We ran PBEsol ΔSCF on r2SCAN+rVV10 geometries on a surface Si atom (bonded to 3 N, and to Ru of the adsorbate; 0.2 Å below the adsorbate-free surface's top heavy atom) beside intact adsorbed Ru(EtCp)2 on bare β-Si3N4 (0001) surface (θ = 0.67 nm⁻²) (remark: its lab check passed, but had no case like this; the surface is metastable, as it has a lower form; partly dissociated, with a bond stretched by over 18%) and found that its Si 2p3/2 binding energy (referenced to the vacuum level of the adsorbate-free surface, calibrated to one measured line) is 106.30 eV and its ΔEB(Si 2p3/2) relative to the substrate line is -0.43 eV.